Calculated properties

* Zn$_{5}$Si$_{28}$P$_{4}$ [No. 10]: r²SCAN+rVV10 density 2.64 g/cm³, energy above competing phases 77 meV/atom, cohesive energy 4.26 eV/atom
* Ni$_{2}$Pt$_{7}$ [No. 71]: r²SCAN density 18.92 g/cm³, energy above competing phases 43 meV/atom, cohesive energy 5.50 eV/atom, states at Fermi level 1.06 per eV per atom
* Hf$_{2}$GeC MAX phase: r²SCAN density 11.59 g/cm³, energy above competing phases 24 meV/atom, cohesive energy 6.94 eV/atom, states at Fermi level 0.35 per eV per atom
* InReN$_{2}$ [No. 74]: r²SCAN density 7.04 g/cm³, energy above competing phases 225 meV/atom, cohesive energy 4.69 eV/atom, states at Fermi level 0.35 per eV per atom
* BaPt$_{5}$ [No. 191]: r²SCAN density 15.91 g/cm³, energy above competing phases -90 meV/atom, cohesive energy 5.62 eV/atom, states at Fermi level 0.50 per eV per atom [lab value: density 16.21 g/cm³ (CaCu5 type, X-ray density, X-ray powder diffraction)]
* Ta$_{9}$S$_{2}$ [No. 139]: r²SCAN+rVV10 density 14.67 g/cm³, cohesive energy 7.77 eV/atom, states at Fermi level 0.657 per eV per atom
* tetragonal BaCN$_{2}$: r²SCAN density 4.51 g/cm³, energy above competing phases -430 meV/atom, cohesive energy 5.75 eV/atom [lab value: BaCN2 (orthorhombic, Pn21a or Pnma): density 3.11 g/cm³ (single crystal, X-ray density, X-ray diffraction)]
* K$_{2}$SrSi$_{2}$O$_{6}$ [No. 12]: r²SCAN density 2.92 g/cm³, cohesive energy 5.52 eV/atom
* TaAg$_{3}$Po$_{4}$ [No. 215]: r²SCAN+rVV10 density 8.29 g/cm³, energy above competing phases 59 meV/atom, cohesive energy 3.44 eV/atom
* Ba$_{2}$Nb$_{4}$O$_{7}$ [No. 123]: r²SCAN density 6.65 g/cm³, energy above competing phases 71 meV/atom, states at Fermi level 0.19 per eV per atom
* GeMoO4 [P2/c]: r²SCAN+U density 6.27 g/cm³, energy above competing phases 41 meV/atom
* Sr3Sn2Se5 [C2/m]: r²SCAN+rVV10 density 5.07 g/cm³, energy above competing phases 53 meV/atom, cohesive energy 4.20 eV/atom
* TlGaF6 [R-3]: r²SCAN+rVV10 density 6.29 g/cm³, energy above competing phases 26 meV/atom, cohesive energy 3.82 eV/atom
* ordered Li$_{2}$Te$_{0.75}$S$_{0.25}$ [No. 139]: r²SCAN density 3.09 g/cm³, cohesive energy 3.11 eV/atom
* GaAl$_{2}$As$_{3}$ [No. 9]: r²SCAN density 4.22 g/cm³, energy above competing phases 3 meV/atom, cohesive energy 3.67 eV/atom
* Dy2CF2 [P4/nmm]: r²SCAN+rVV10 density 9.11 g/cm³, energy above competing phases 156 meV/atom, states at Fermi level 0.06 per eV per atom